Simulation summary

[r²SCAN] chalcopyrite MgSiAs2 (I-42d, no. 122), Sc at the Mg position (ScMg), 1/16 substitution (remark: doubtful: the moment doesn't fit the electron count, so bands are partly filled on this k-mesh): total spin magnetic moment of the cell = 0.757 μB, largest on-site spin moment = 0.376 μB
[rev-vdW-DF2] Lu3Pd4 (R-3, no. 148): electronic DOS in a window of about ±0.4 eV centered on the Fermi energy = 0.475 states/eV per atom
[HSE06] CaMg3Zn (P21/m), (010) surface, 4.3 Å film (remark: doubtful): electronic DOS in a window of about ±0.2 eV centered on the Fermi energy = 0.618 states/eV per atom
[LDA] Zr3WN6 (Cmc21), Nb substituting for W, 1 in 4 (remark: doubtful: it includes the strain energy of another functional's geometry): substitutional energy = 0.4 eV
[r²SCAN] AgGaSe2 (P-4m2): lattice constant a = 3.955 Å, c-axis lattice parameter = 6.350 Å
[EAM (force field)] Ta2W4Mo (Cm, no. 8), (010) facet, 4.5 Å slab: surface formation energy = 2.4 J m-2
[TM] Heusler MnCo2Sn, Ga at the Co position (GaCo), 6.25% Ga-doped: electronic DOS in a window of about ±0.4 eV centered on the Fermi energy = 0.409 states/eV per atom, spin polarization near the Fermi level = 45.24 %, total spin magnetic moment of the cell = 40.06 μB, largest on-site spin moment = 3.229 μB
[HSE06] Ag3AsS4 (Pmn2_1, no. 31), W at the Ag position (WAg) (site 2 of 2), 1/12 substitution: calculated ε(lowest unoccupied) − ε(highest occupied) = 0.000 eV